Simulation summary

HSE run on polar Pca2₁ phase of HfO2 with 18.8 cat.% Sn, stress-free, one quasi-random Hf26Sn6O64 cell (remark: not checked against measurements) finished: a-axis length = 5.329 Å, b = 5.016 Å, cell length c = 5.083 Å
r²SCAN run on (Mg, Mo)-codoped w-AlN with Mg on 6.25% and Mo on 2.08% of cation sites, stress-free, one quasi-random Al44Mg3MoN48 cell, single domain (remark: not checked against measurements) finished: C11 = 381 GPa, C12 = 135 GPa, C13 = 105 GPa, C33 = 337 GPa, C44 = 115 GPa